Simulation summary

## tetragonal Ni2 Rh1 Ta1 (space group I-4m2)
DFT (LDA) results
DOS within ~0.2 eV of E_F: 0.763 states/eV per atom
⟨v_F⟩: 2.787 10⁵ m/s

## tetragonal Al1 Hf1 Pt1 Rh1 (space group I-4m2)
vdW-DF3-opt1 results
DOS within ~0.2 eV of E_F: 0.219 states/eV per atom
⟨v_F⟩: 3.702 10⁵ m/s

## orthorhombic Ni2 V1 (space group Cmcm)
DFT (LDA) results
DOS within ~0.2 eV of E_F: 1.014 states/eV per atom
spin polarization near E_F: -1.20 %
largest local magnetic moment (spin contribution): 0.284 μB

## hexagonal Cu1 Hf1 Sn1 (space group P-6m2)
r2SCAN-L results
DOS within ~0.2 eV of E_F: 0.387 states/eV per atom

## monoclinic Cl5 F1 K1 Na2 Pd1 (space group Cm)
r2SCAN+SOC results
DOS within ~0.2 eV of E_F: 0.238 states/eV per atom

## cubic In1 Ni3 (space group Pm-3m)
r2SCAN+rVV10 results
DOS within ~0.2 eV of E_F: 0.685 states/eV per atom
⟨v_F⟩: 2.982 10⁵ m/s
spin polarization near E_F: -64.00 %
largest local magnetic moment (spin contribution): 0.356 μB

## monoclinic Nb6 V1 (space group C2/m)
DFT-PBEsol results
DOS within ~0.2 eV of E_F: 1.544 states/eV per atom
G_Hill: 26.79 GPa
Young's modulus (Voigt–Reuss–Hill average): 76.60 GPa
ν_H: 0.430
longitudinal sound speed in the polycrystalline material: 5.048 km/s
polycrystalline shear wave velocity: 1.771 km/s

## Sn3TaC (space group Pm-3m)
HISS results
DOS within ~0.2 eV of E_F: 0.487 states/eV per atom
G_Hill: 21.06 GPa
Young's modulus (Voigt–Reuss–Hill average): 59.35 GPa
C11: 150.7 GPa
C12: 88.06 GPa
C44: 16.06 GPa

## orthorhombic ordered Ta1.5Nb2.5Au (space group Amm2)
hybrid DFT (HSE06) results
DOS within ~0.2 eV of E_F: 0.711 states/eV per atom

## tetragonal Bi1 In1 O2 Sc1 (space group I4mm), ε_biax = -1.2% in the (001) plane
hybrid DFT (HSE06) results
DOS within ~0.2 eV of E_F: 0.159 states/eV per atom
energy relative to the unstrained structure: 3.516 meV/atom
average in-plane normal stress (+ tensile, − compressive): -2.636 GPa

## tetragonal Ag2 Sb1 Ti1 (space group P4/mmm), keeping the TiCu2Sb lattice
HISS results
DOS within ~0.2 eV of E_F: 0.323 states/eV per atom
⟨v_F⟩: 6.046 10⁵ m/s

## trigonal Al3 Rh2 (space group P-3m1)
DFT (LDA) results
DOS within ~0.2 eV of E_F: 0.574 states/eV per atom

## tetragonal Ca3 Ga1 Zn2 (space group P4/mmm), ε_biax = +0.5% in the (100) plane
DFT (r2SCAN) results
DOS within ~0.2 eV of E_F: 0.490 states/eV per atom
energy relative to the unstrained structure: 0.205 meV/atom
average in-plane normal stress (+ tensile, − compressive): 0.352 GPa

## Ti5Co (space group P4/mmm)
DFT-PBEsol results
DOS within ~0.2 eV of E_F: 1.203 states/eV per atom
spin polarization near E_F: -2.30 %
G_Hill: 50.15 GPa
Young's modulus (Voigt–Reuss–Hill average): 133.6 GPa
C11: 219.1 GPa
C12: 85.35 GPa

## monoclinic Ir1 Sn1 Te4 (space group C2/m)
rev-vdW-DF2 results
DOS within ~0.2 eV of E_F: 0.469 states/eV per atom

## tetragonal Ba1 Cd1 Sr2 (space group I4/mmm)
DFT (r2SCAN) results
DOS within ~0.2 eV of E_F: 0.974 states/eV per atom